{"compound": "hexagonal GaN", "system": "gallium-site chromium, charge +1, 2 unpaired electrons", "method": "DFT (PBEsol)", "remark": "from a small supercell, whose images affect the defect strongly", "distance from Cr to N (the 4 nearest N) [Å]": 1.87, "stretching force constant between Cr and N (the 4 nearest N) [eV/Å²]": 10.2}
{"compound": "beta-Si3N4", "space_group": "P63/m", "system": "Cr on Si's site, neutral, 2 unpaired electrons", "method": "HSE06 hybrid DFT", "distance from Cr to N (the nearest N) [Å]": 1.79, "stretching force constant between Cr and N (the nearest N) [eV/Å²]": 18.5, "distance from Cr to N (the 2nd to 4th nearest N) [Å]": 1.83, "stretching force constant between Cr and N (the 2nd to 4th nearest N) [eV/Å²]": 14.9}